Simulation summary

compound, case, method, number of S lattice sites left unoccupied, number of W lattice sites left unoccupied, final count of defect atoms (interstitials + shifted atoms + antisites), number of same-species replacements, distance between the initial and final positions of the primary knock-on atom (PKA) [Å]
tungsten disulfide, "struck S lattice atom, 2H stacking, PKA with 3 bonded W, 150-atom cell, 0 K, lattice from r2SCAN+rVV10, launched along [0.8 -1 0.2 -0.14] (60° from a bonded neighbour), path 1.4 Å from the S atom 2.8 Å in front, one trajectory with 14.3 eV recoil energy", r2SCAN molecular dynamics, 1, 0.00, 1, 0.00, 5.0